Simulation summary

intermetallic NbRu2Ni [P4/mmm] / MACE-MPA-0 (machine-learned potential) / formation enthalpy: -0.18 eV/atom
Mg5HgS4Se2 [P3m1], (11-20) in-plane biaxial strain of -4.5% / DFT-LDA / hole effective mass mh* harmonically averaged over directions: 0.487 mₑ
intermetallic Rh5RuAl6 [Cmmm] / PET-OMat-S (machine-learned potential) / formation enthalpy: -1.05 eV/atom
Nb3VCo2Si4 [C2] / r2SCAN meta-GGA / bulk modulus: 218 GPa
ordered Ga0.25Sc0.25Al0.5N [I-4m2] / MACE-MPA-0 (machine-learned potential) / formation enthalpy: -1.02 eV/atom
potassium lanthanum tin oxide KLaSn2O6 [P4/mmm], uniaxial strain ∥ [100]: +2.4% / HSE06@PBE / calculated electronic band gap: 2.99 eV
nitrogen (N) [Immm], pressure: 6 GPa / HSE06+D3 / me*: 1.26 mₑ
intermetallic Ca3Zn2Ga [P-3m1] / WC / DOS within ~0.4 eV of EF: 0.567 states/eV per atom
intermetallic Cu4In2Sn [R-3m], pressure: 6 GPa / r2SCAN meta-GGA / calculated electronic band gap: 0.00 eV
zirconium tantalum indium carbide Zr3TaIn2C2 [P3m1] / WC (remark: doubtful: it includes the strain energy of another functional's geometry) / formation enthalpy: -0.73 eV/atom
ordered Mg0.5Zn0.375Cd0.125Se [C2], uniaxial strain ∥ [001]: +1.5% / DFT (PBEsol) / hole effective mass mh* harmonically averaged over directions: 0.365 mₑ / E_strain: 0.845 meV atom⁻¹ / uniaxial normal stress (compression negative): 0.750 GPa
intermetallic NbPt3 [I4/mmm], (001) in-plane biaxial strain of +1.2% / DFT (PBEsol) / avg. Fermi velocity vF: 4.514 10⁵ m/s / E_strain: 4.133 meV atom⁻¹ / mean biaxial stress (tension positive): 4.121 GPa